Simulation summary

Crystal; Symmetry; System; Method; Remark; Result
2H-chromium diselenide; -; substitutional I on the Se site, under +1% of biaxial strain in the (0001) plane, 25% I; MS2; doubtful: the moment doesn't fit the electron count, so bands are partly filled on this k-mesh; calculated electronic gap between occupied and empty levels 0.000 eV
4H-germanium; -; In substitutional (site 1 of 2), 1 in 32; PBE+rVV10L; -; calculated electronic gap between occupied and empty levels 0.000 eV
HgPbO3; R-3c; -; GGA-PBEsol; -; calculated electronic gap between occupied and empty levels 0.000 eV
In5P4As; Cm; -; PBE+D3; -; calculated electronic gap between occupied and empty levels 0.101 eV
trigonal In2AlAs2Sb; P3m1, #156; -; DFT-LDA; -; calculated electronic gap between occupied and empty levels 0.000 eV
tetragonal ordered Si0.5Ge0.25Sn0.25; P-4m2, #115; -; GGA-PBEsol; -; calculated electronic gap between occupied and empty levels 0.127 eV
TaNbP2; Cm; Mo substituting for Nb (site 1 of 2), 25% Mo; PW91; -; calculated electronic gap between occupied and empty levels 0.000 eV
Mo4S3Se3Te2; Pm; neutral Mo vacancy (site 1 of 4), 24-atom cell; PBE+D3(BJ); -; calculated electronic gap between occupied and empty levels 0.026 eV
triclinic ordered Sb2Se0.5Te2.5; P1, #1; -; DFT-LDA; -; calculated electronic gap between occupied and empty levels 0.174 eV
B1 cadmium monoxide; -; -; r²SCAN; -; calculated electronic gap between occupied and empty levels 0.000 eV
orthorhombic In3PAs2; Imm2, #44; -; LDA (VWN); -; calculated electronic gap between occupied and empty levels 0.026 eV
YSc4N5; C2/m; C substituting for N (next to 6 Sc), 1 in 15; GGA-PBE; -; calculated electronic gap between occupied and empty levels 0.000 eV
rhombohedral Sb2Se2Te; R3m, #160; substitutional Bi on the Te site, under +2% of biaxial strain in the (0001) plane, 14.3% Bi; PBE+D3(BJ); -; "calculated electronic gap between occupied and empty levels 0.000 eV; calculated largest gap near E_F 0.203 eV"
In6Te3Se2S; P3m1; Cd substituting for In (site 5 of 6), 5.56% Cd; PBE+D3; -; calculated electronic gap between occupied and empty levels 0.000 eV
BiSbSeTe2; P2/m; -; DFT-LDA; -; calculated electronic gap between occupied and empty levels 0.052 eV
WS2 (tungsten(IV) sulfide); -; neutral W vacancy in a sheet, 36-atom cell; HSE; -; calculated electronic gap between occupied and empty levels 0.798 eV
β-Si3N4; P63/m; C substituting for N (site 1 of 2), 1 in 16; PBE0; -; "calculated electronic gap between occupied and empty levels 2.572 eV; total spin magnetic moment of the cell 1 μ_B; maximum atom-resolved spin moment 0.385 μ_B"
hexagonal ordered Hg0.5Cd0.5S; P63mc, #186; -; GGA-PBEsol; -; calculated electronic gap between occupied and empty levels 0.124 eV
monoclinic C (carbon); C2/m, #12; -; DFT-LDA; -; calculated electronic gap between occupied and empty levels 0.000 eV
zinc-blende ZnS; F-43m; Cu substituting for Zn, 12.5% Cu; GGA-PBEsol; -; calculated electronic gap between occupied and empty levels 0.000 eV
rhombohedral ScN (scandium(III) nitride); R-3m, #166; substitutional O on the N site, under +2% of biaxial strain in the (111) plane, 12.5% O; GGA-PBE; -; calculated electronic gap between occupied and empty levels 0.000 eV
monoclinic B3Al2P5; Cm, #8; substitutional Zn on the Al site (site 1 of 2), 1 in 6; HSE; -; calculated electronic gap between occupied and empty levels 0.000 eV
trigonal TiSn2S4Se2; P3m1, #156; substitutional Al on the Sn site (next to 3 S and 3 Se), 12.5% Al; rev-vdW-DF2; -; calculated electronic gap between occupied and empty levels 0.000 eV
In2Ga3AlN6; P3m1; O substituting for N (site 2 of 6), 1 in 18; GGA-PBE; -; "calculated electronic gap between occupied and empty levels 0.000 eV; calculated largest gap near E_F 0.313 eV"